Calculated properties

cubic InP (F-43m, No. 216), uniaxial tension along [100] superimposed on a constant hydrostatic tensile stress of 2 GPa, other stress components relaxed, stress and strain relative to the hydrostatic state by r²SCAN -> [010] lateral strain at a longitudinal tensile strain of 15% -3.8 %, [010] lateral strain at a longitudinal tensile strain of 17.5% -4.1 %, [010] lateral strain at a longitudinal tensile strain of 20% -4.5 %, [010] lateral strain at a longitudinal tensile strain of 22.5% -4.7 %, [010] lateral strain at a longitudinal tensile strain of 25% -4.9 %, [010] lateral strain at a longitudinal tensile strain of 27.5% -5.1 %
hexagonal AlN (P63mc, No. 186), hexagonal wurtzite, tensile loading parallel to [2-1-13], cell otherwise free to deform by r²SCAN -> ε_trans (⊥ load, ⊥ [01-10]) at ε_axial = +15% -5.3 %, ε_trans (⊥ load, ⊥ [01-10]) at ε_axial = +17.5% -6.4 %, ε_trans (⊥ load, ⊥ [01-10]) at ε_axial = +20% -7.8 %, ε_trans (⊥ load, ⊥ [01-10]) at ε_axial = +22.5% -9.3 %, ε_trans (⊥ load, ⊥ [01-10]) at ε_axial = +24.2% -11.0 %, ε_trans (⊥ load, ⊥ [01-10]) at ε_axial = +25% -11.7 %